At the DFT-PBEsol level, scandium indium aluminum nitride (Sc₂In₂Al₃N₇) (Cm, no. 8) (remark: doubtful) shows a reciprocal of the direction-averaged inverse hole effective mass of 1.065 mₑ.
According to GLLB-SC, a sheet of ScGeBiTe₄ (biaxially strained in plane by +3%) has a reciprocal of the direction-averaged inverse hole effective mass of 0.708 mₑ.
According to r²SCAN+D4, magnesium cadmium mercury selenide (MgCdHgSe₃) (C222₁, no. 20) has a reciprocal of the direction-averaged inverse hole effective mass of 0.285 mₑ.
According to rev-vdW-DF2, YbOCl (R-3m) (-1% uniaxial strain along [11-20]) (remark: 4f levels left out) has a reciprocal of the direction-averaged inverse hole effective mass of 1.963 mₑ, an energy difference ΔE with respect to the unstrained lattice of 0.758 meV/atom and a σ (uniaxial, tension positive) of -1.234 GPa.
At the DFT-r2SCAN level, lanthanum yttrium aluminum oxide (LaYAl₂O₆) (Imm2, no. 44) (-1.6% strain applied along the [100] axis) (remark: doubtful) shows a reciprocal of the direction-averaged inverse hole effective mass of 1.024 mₑ.
At the DFT (LDA) level, magnesium tin zinc oxide (Mg₃Sn₂ZnO₆) (P4mm, no. 99) (P = 4.5 GPa) shows a reciprocal of the direction-averaged inverse hole effective mass of 1.699 mₑ.
According to BLYP+D3(BJ), C8H8N2O2 (C2/c) (at 1.5 GPa) has a reciprocal of the direction-averaged inverse hole effective mass of 3.071 mₑ.
At the DFT-r2SCAN level, CsSrCO₃F (P-6m2, no. 187) (under biaxial strain of -3% in the (11-20) plane) (remark: doubtful) shows a reciprocal of the direction-averaged inverse hole effective mass of 2.099 mₑ.
According to DFT (LDA), Ba4Ca2SnGeTe8 (C2/m) (+1.5% shear strain between [001] and [010]) (remark: doubtful) has a reciprocal of the direction-averaged inverse hole effective mass of 0.627 mₑ.
According to r²SCAN+D3(BJ), monoclinic benzene (C6H6) (P21/c) (remark: doubtful) has a reciprocal of the direction-averaged inverse hole effective mass of 2.536 mₑ.
At the r²SCAN+D3(BJ) level, C4H16Cl6N2Pt (Immm) (at 8 GPa) (remark: doubtful: the cell isn't fully relaxed) shows a reciprocal of the direction-averaged inverse hole effective mass of 3.123 mₑ.
At the DFT-PBEsol level, TiSi₄C₅ (R3m, no. 160) shows a reciprocal of the direction-averaged inverse hole effective mass of 0.899 mₑ.
According to DFT-r2SCAN, Ga₂Al₅P₄As₃ (R3m, no. 160) has a reciprocal of the direction-averaged inverse hole effective mass of 0.316 mₑ.
According to r²SCAN-L, CsSiN (P4/nmm) has a reciprocal of the direction-averaged inverse hole effective mass of 2.278 mₑ.
At the rVV10 level, C2H3N (P21/c) (remark: doubtful) shows a reciprocal of the direction-averaged inverse hole effective mass of 5.164 mₑ.
According to DFT-r2SCAN, barium tin telluride (Ba₂SnTe₃) (P-3m1, no. 164) (remark: doubtful) has a reciprocal of the direction-averaged inverse hole effective mass of 0.748 mₑ.
At the TASK level, Cs2LiYI6 (Fm-3m) (+1% uniaxial strain along [110]) (remark: doubtful) shows a reciprocal of the direction-averaged inverse hole effective mass of 1.055 mₑ.
At the HLE17 level, Mo₂O₂ICl₇ (P1, no. 1) (P = 1 GPa) (remark: doubtful) shows a reciprocal of the direction-averaged inverse hole effective mass of 2.855 mₑ.
According to mTASK, Sc2PSbO8 (Cmmm) has a reciprocal of the direction-averaged inverse hole effective mass of 2.093 mₑ.
According to r²SCAN+D3(BJ), C8H6I4 (P-1) (at 6 GPa) has a reciprocal of the direction-averaged inverse hole effective mass of 0.772 mₑ.
At the WC level, MgSnCl6 (P312) shows a reciprocal of the direction-averaged inverse hole effective mass of 0.997 mₑ.
According to TASK, scandium telluride (Sc₂Te₃) (Fmm2, no. 42) has a reciprocal of the direction-averaged inverse hole effective mass of 0.366 mₑ.
According to DFT-PBEsol, LaSc3O6 (Imm2) (+0.5% biaxial strain in the (010) plane) has a reciprocal of the direction-averaged inverse hole effective mass of 1.068 mₑ, an energy difference ΔE with respect to the unstrained lattice of 0.536 meV/atom and a half-trace of the in-plane stress tensor (compression negative) of 1.644 GPa.
According to DFT-PBEsol, Na4AuI5 (R-3m) has a reciprocal of the direction-averaged inverse hole effective mass of 0.795 mₑ.
According to MVS, Mg₂Hg₂SSe₃ (P3m1, no. 156) has a reciprocal of the direction-averaged inverse hole effective mass of 0.460 mₑ.
At the optB88-vdW level, rubidium potassium cadmium telluride (RbKCdTe) (F-43m, no. 216) shows a reciprocal of the direction-averaged inverse hole effective mass of 0.461 mₑ, a G_H of 10.80 GPa, a Young's modulus E in the Hill approximation of 27.27 GPa, an elastic constant C11 of 28.40 GPa and an elastic constant C12 of 14.51 GPa.
At the HLE16 level, Mn2GeSe4 (I-42m) (-2.4% uniaxial strain along [001]) (remark: doubtful) shows a reciprocal of the direction-averaged inverse hole effective mass of 3.721 mₑ.
According to LAK, gold aluminum oxide (AuAlO₂) (Pna2₁, no. 33) (same cell size and shape as AgAlO₂) (remark: doubtful) has a reciprocal of the direction-averaged inverse hole effective mass of 2.238 mₑ.
At the DFT-r2SCAN level, lanthanum silver gold oxide (La₂AgAuO₄) (P-1, no. 2) shows a reciprocal of the direction-averaged inverse hole effective mass of 0.851 mₑ.
According to vdW-DF2, AlBNP (C2/m, no. 12) (P = 10 GPa) has a reciprocal of the direction-averaged inverse hole effective mass of 0.738 mₑ.
At the DFT (LDA) level, WTeO₆ (P-3, no. 147) (remark: doubtful) shows a reciprocal of the direction-averaged inverse hole effective mass of 8.762 mₑ.
According to rVV10, C₁₆H₂₀Te₂ (P-1, no. 2) has a reciprocal of the direction-averaged inverse hole effective mass of 3.469 mₑ, a G_H of 3.87 GPa, a Young's modulus E in the Hill approximation of 10.54 GPa and a Hill-averaged Poisson ratio of 0.362.